[r2SCAN+rVV10 shifted to the HSE06 gap] ZrAgCl5 [C2/c, monoclinic]: n∞ = 1.98, high-frequency relative permittivity = 3.92, refractive index n (λ = 589 nm) = 2.05, Δn(λ → ∞) = 0.111, birefringence at 589 nm = 0.131, Abbe number = 19
[r2SCAN+rVV10 shifted to the HSE06 gap] AgNaCl4 [P21/c, monoclinic]: n∞ = 2.26, high-frequency relative permittivity = 5.09, refractive index n (λ = 589 nm) = 3.07, Δn(λ → ∞) = 0.349, birefringence at 589 nm = 0.538, energy at which direct absorption first reaches 1 per micrometre = 2.08 eV
[r2SCAN+U shifted to the HSE06 gap] SrMnO2Cl [Cmcm]: n∞ = 1.81, high-frequency relative permittivity = 3.26, refractive index n (λ = 589 nm) = 1.84, Δn(λ → ∞) = 0.200, birefringence at 589 nm = 0.220, Abbe number = 35
[r2SCAN shifted to the HSE06 gap] BeLi2NaF6 [C2/c, monoclinic]: n∞ = 1.37, high-frequency relative permittivity = 1.87, refractive index n (λ = 589 nm) = 1.39, Δn(λ → ∞) = 0.215, birefringence at 589 nm = 0.259, Abbe number = 21
[r2SCAN+U shifted to the HSE06 gap] Ruddlesden–Popper Fe2La2SrO7 [I4/mmm, tetragonal]: n∞ = 2.15, high-frequency relative permittivity = 4.61, refractive index n (λ = 589 nm) = 2.22, Δn(λ → ∞) = 0.023, birefringence at 589 nm = 0.021, Abbe number = 22
[r2SCAN shifted to the HSE06 gap+SOC] PuAcLiO6 [P312, trigonal]: n∞ = 2.29, high-frequency relative permittivity = 5.25, refractive index n (λ = 589 nm) = 2.53, Δn(λ → ∞) = 0.075, birefringence at 589 nm = 0.507, energy at which direct absorption first reaches 1 per micrometre = 1.91 eV
[r2SCAN shifted to the HSE06 gap] zinc-blende AlAs [F-43m, cubic]: n∞ = 2.84, high-frequency relative permittivity = 8.08, refractive index n (λ = 589 nm) = 3.09, energy at which direct absorption first reaches 1 per micrometre = 2.92 eV, calculated E_onset − Eg = 0.82 eV, energy at which direct absorption first reaches 10 per micrometre = 3.70 eV; vs observed: refractive index 3 (at 827 nm, at about 1.5 eV), electronic permittivity 8.16 (300 K)
[r2SCAN shifted to the HSE06 gap] YRb3F6 [I4/mmm, tetragonal]: n∞ = 1.38, high-frequency relative permittivity = 1.90, refractive index n (λ = 589 nm) = 1.39, Δn(λ → ∞) = 0.005, birefringence at 589 nm = 0.005, Abbe number = 89